Computed values

triclinic calcium cobalt nitride (Ca3Co3N5) in P-1, No. 2 was studied in r2SCAN, where its elastic shear modulus equals 55.0 GPa, its modulus of elasticity in tension equals 143 GPa, its Poisson's coefficient ν equals 0.30, its mass per unit volume equals 4.33 g/cm3, its K equals 115 GPa and its elastic anisotropy index Aᵁ equals 0.47.